GeH4 (space group I-43m), at 1 GPa
functional: HSE06+D3
calculated E_gap: 7.60 eV

Cd3SeTe2 (space group P-3m1)
functional: LDA (VWN)
calculated E_gap: 0.00 eV

ordered In0.25Sc0.75N (space group Imm2), on the lattice of GaSc3N4
functional: HSE12s
calculated E_gap: 2.80 eV

C8H14O6Se2 (space group P-1)
functional: rVV10
calculated E_gap: 4.13 eV